hydroxylated hexagonal La2O3(0001), with 10.0 OH per nm², O atom (bonded to Mo) of intact adsorbed MoO2Cl2, coverage 0.83 per nm² by r²SCAN ΔSCF on r²SCAN+rVV10 geometries (remark: not checked against measurements; one of several forms of this termination; the surface is metastable, as it has a lower form; partly dissociated, with a bond stretched by over 18%; a bond of the surface opens) → initial-state part of the O 1s shift (relative to O bonded to Mo in gaseous MoO2Cl2) -2.60 eV
fluorinated wurtzite ZnO(10-10), with 11.9 F per nm², O atom (bonded to H and C; donating an H bond to O) of intact adsorbed hexafluoroacetylacetone (enol), coverage 0.75 per nm² by r²SCAN ΔSCF on r²SCAN+rVV10 geometries (remark: not checked against measurements; the surface is metastable, as it has a lower form; at best metastable, as a reacted form is lower; a bond of the surface opens) → initial-state part of the O 1s shift (relative to O bonded to H and C in gaseous Hhfac) 1.51 eV